Computed values

formula, symmetry, system, method, result
NpY2Cs3S6, No. 12, 237Np nuclear gamma resonance (NGR) spectrum, r²SCAN+rVV10, isomer shift (IS) at the Np site relative to NpAl2 23 mm/s
FeNp, No. 227, 237Np nuclear gamma resonance (NGR) spectrum, r²SCAN, isomer shift (IS) at the Np site relative to NpAl2 -28 mm/s; quadrupole coupling eQV_zz at the Np site 0.00 mm/s
ordered Na1.5Li0.5NpS3, No. 12, 237Np nuclear gamma resonance (NGR) spectrum, r²SCAN, isomer shift (IS) at the Np site relative to NpAl2 -4 mm/s
NpNaCl5, No. 15, 237Np nuclear gamma resonance (NGR) spectrum, r²SCAN, isomer shift (IS) at the Np site relative to NpAl2 -3 mm/s
NpIn2SrCl8, No. 10, 237Np nuclear gamma resonance (NGR) spectrum, r²SCAN+rVV10, isomer shift (IS) at the Np site relative to NpAl2 26 mm/s
Pu2NpN3, No. 71, 237Np nuclear gamma resonance (NGR) spectrum, r²SCAN, isomer shift (IS) at the Np site relative to NpAl2 -5 mm/s
RbNp(SO4)2, P21/c, 237Np Mössbauer spectrum, r²SCAN, isomer shift (IS) at the Np site relative to NpAl2 38 mm/s
NpTl2F6, No. 136, 237Np nuclear gamma resonance (NGR) spectrum, r²SCAN, isomer shift (IS) at the Np site relative to NpAl2 -6 mm/s